When an In atom (bonded to 5 O; 3.12 Å from the defect) at interstitial H (charge -1; as a hydroxyl; nearest metals Ga at 2.5 Å, In at 2.6 Å, Zn at 2.8 Å, In at 3.0 Å and In at 3.1 Å) in low-density a-InGaZnO4 (ρ = 5.24 g/cm³) is calculated with LAK on r2SCAN geometries (remark: such values missed their lab check, which had only other elements; a learned potential made the glass; metals trap two of the electrons, and in HSE06 such forms are almost never as stable as charge +1), the ¹¹⁵In quadrupolar coupling constant C_Q is -109 MHz.